{"formula": "AgInSn", "sg": "P3m1", "xc": "PET-OMAD-S (machine-learned potential)", "E_form [eV atom⁻¹]": 0.0}
{"formula": "NbP", "sg": "I41md", "case": "(110) surface, 7.1 Å film", "xc": "GGA-PBE", "⟨dNN⟩ [Å]": 2.465, "geometric slab thickness excluding atomic radii [Å]": 6.029, "shortest interatomic distance d_min [Å]": 2.391}
{"formula": "Ge2STe(010) slab", "sg": "#8", "case": "8.0 Å film", "xc": "HSE06@PBE", "calculated E_gap [eV]": 1.2}
{"formula": "In4Te2SeS", "sg": "#6", "case": "free-standing 2D crystal, 1 layer", "xc": "PBEsol+D3(BJ)", "remark": "doubtful: it includes the strain energy of another functional's geometry", "E_form [eV atom⁻¹]": -0.2}
{"formula": "CdMg3Li4", "sg": "#166", "case": "neutral vacant Mg site (8-fold site), 32-atom cell", "xc": "r²SCAN", "density of electronic states g(E) within roughly 0.4 eV on either side of the Fermi level [states/eV per atom]": 0.329}
{"formula": "AlB3N2P2(010) slab", "sg": "#8", "case": "7.6 Å film", "xc": "r²SCAN", "electron affinity (EA) [eV]": 3.9}
{"formula": "AgMnPO4", "sg": "P-1", "case": "Si substituting for P (site 1 of 2), 1 in 4", "xc": "GGA-PBE", "net magnetic moment of the simulation cell (spin only) [μ_B]": 19, "largest single-site spin moment (m_max) [μ_B]": 4.397}
{"formula": "cadmium iodide", "case": "S on the I site in a sheet, under +1% of biaxial strain in its plane, 12.5% S", "xc": "r²SCAN", "remark": "doubtful", "electron affinity (EA) [eV]": 6.0}
{"formula": "SnZrHfSe6", "sg": "#8", "xc": "PET-OMat-S (machine-learned potential)", "remark": "doubtful: it includes the strain energy of another functional's geometry", "E_form [eV atom⁻¹]": -1.0}
{"formula": "Hf3ZrS4Se4", "sg": "Pm", "case": "sheet, 1 layer", "xc": "GGA-PBE", "CBM effective mass [m_0]": 0.35}
{"formula": "Co6FeMn", "sg": "#25", "case": "Ru on the Co site (site 5 of 6), 1 in 24", "xc": "GGA-PBE", "remark": "doubtful", "substitution energy [eV]": 0.1}
{"formula": "Sr2ZrPbO6", "sg": "P4/mbm", "xc": "vdW-DF-cx", "remark": "doubtful", "orientationally averaged effective hole mass (harmonic average) [m_0]": 3.123}